Mn4MoW (#216) was studied in r2SCAN, where its maximum integrated spin magnetization within an atomic sphere equals 2.82 Bohr magnetons. RuNa4N3 (#9) was studied in r2SCAN, where its maximum integrated spin magnetization within an atomic sphere equals 0.31 Bohr magnetons, its average spin splitting in the highest 1 eV of occupied states equals 0.012 eV, its splitting between spin-up and spin-down bands averaged over the bottom 1 eV of empty states equals 0.055 eV and its energy change from the most favourable altermagnetic order to the most favourable competing order equals 0.3 meV per magnetic atom. Sc2Cu2O5 (#33) was studied in r2SCAN, where its maximum integrated spin magnetization within an atomic sphere equals 0.64 Bohr magnetons, its average spin splitting in the highest 1 eV of occupied states equals 0.003 eV, its splitting between spin-up and spin-down bands averaged over the bottom 1 eV of empty states equals 0.00 eV and its energy change from the most favourable altermagnetic order to the most favourable competing order equals 0.7 meV per magnetic atom. Within r2SCAN, NbMn4Ru (F-43m) is found to have a maximum integrated spin magnetization within an atomic sphere of 2.61 Bohr magnetons, an average spin splitting in the highest 1 eV of occupied states of 0.119 eV, a splitting between spin-up and spin-down bands averaged over the bottom 1 eV of empty states of 0.12 eV and an energy change from the most favourable altermagnetic order to the most favourable competing order of 0.7 meV per magnetic atom. UCr2O6 (#162) was studied in r²SCAN+U, where its maximum integrated spin magnetization within an atomic sphere equals 2.36 Bohr magnetons. Within r2SCAN, CoRh12Pt3 (P4/mmm) is found to have a maximum integrated spin magnetization within an atomic sphere of 2.30 Bohr magnetons. Within r2SCAN, KNiNpS3 (Cmcm) is found to have a maximum integrated spin magnetization within an atomic sphere of 3.02 Bohr magnetons, an average spin splitting in the highest 1 eV of occupied states of 0.004 eV, a splitting between spin-up and spin-down bands averaged over the bottom 1 eV of empty states of 0.004 eV and an energy change from the most favourable altermagnetic order to the most favourable competing order of -13 meV per magnetic atom. Within r2SCAN, Co3Sc2 (#71) is found to have a maximum integrated spin magnetization within an atomic sphere of 1.76 Bohr magnetons. Within r²SCAN+U, Co2PaOsO8 (Cmmm) is found to have a maximum integrated spin magnetization within an atomic sphere of 2.52 Bohr magnetons. Pt4MnSr2Ge3 (#115) was studied in r2SCAN, where its maximum integrated spin magnetization within an atomic sphere equals 3.97 Bohr magnetons. Ir6FeCr5 (#71) was studied in r2SCAN, where its maximum integrated spin magnetization within an atomic sphere equals 3.04 Bohr magnetons. ScCu2GdO2Se2 (#99) was studied in r2SCAN, where its maximum integrated spin magnetization within an atomic sphere equals 6.84 Bohr magnetons.